DFT results

crystal  symmetry  method  mean atomic volume [A^3/atom]
CsLuO2  #166  r2SCAN  18